GeO$_{8}$Ti$_{3}$ (No. 65) was studied in HSE06, where its calculated E$_{g}$ equals 3.15 eV.

Within r2SCAN, Tm3Mg2Al (P4/mmm) is found to have a G of 32 GPa and an elastic modulus of 80 GPa.

Within r2SCAN, Cl$_{6}$Cs$_{2}$RbY (No. 225) is found to have an ion-clamped dielectric constant (r²SCAN) of 2.42.

Within r²SCANh, RuS$_{32}$Ti$_{15}$ (No. 166) is found to have a calculated E$_{g}$ of 0.00 eV.

The (211) surface of Dy3Se4 (I-43d) was studied in r²SCAN+rVV10, where its surface energy equals 0.74 J/m^2.

K2AsH (Cmcm) was studied in G0W0 with spin-orbit coupling, where its calculated E$_{g}$ equals 2.64 eV.

Within HSE06, Bi$_{15}$Gd$_{16}$O$_{48}$P (No. 146) is found to have a calculated SOC-corrected band gap of 3.38 eV.

A (111) slab of Heusler Co$_{2}$MnSi (No. 225) was studied in r2SCAN, where its surface energy equals 2.81 J/m^2.

Within r²SCAN+rVV10, AgCsTe (No. 51) is found to have a ΔE$_{f}$ of -0.73 eV per atom.

A (122) slab of AsGaSZn (No. 31) was studied in r2SCAN, where its surface energy equals 0.62 J/m^2.

Within HSE06+D3, HgO$_{32}$Pb$_{7}$Ti$_{12}$ (No. 8) is found to have a calculated SOC-corrected band gap of 2.65 eV, a D$_{calc}$ of 6.64 g/cm³ and a ΔE vs. competing phases of 45 meV per atom.

Within r2SCAN, a (012) slab of Ca$_{3}$In$_{2}$O$_{6}$ (No. 26) (remark: may be polar) is found to have a surface energy of 1.56 J/m^2.

A (10$\bar{1}$2) slab of AgLa$_{3}$Se$_{7}$Sn (No. 173) was studied in r²SCAN+rVV10, where its surface energy equals 0.72 J/m^2.

Within r2SCAN, a (10$\bar{1}$2) slab of AgCaP (No. 194) is found to have a surface energy of 0.83 J/m^2.

The point defect $\mathrm{He_{i}}$ in dihafnium selenide (No. 194) was studied in r2SCAN, where its binding energy (BE) of one additional He atom equals -2.92 eV, its change in cell volume induced by one extra helium atom equals 7.7 Å3 and its total magnetic moment of the cell with one extra He atom relative to the pristine cell equals 0.00 Bohr magnetons.

Na2AuAs (Cmcm) was studied in r²SCAN+rVV10, where its magnetization M equals 0.00 μ_B/atom.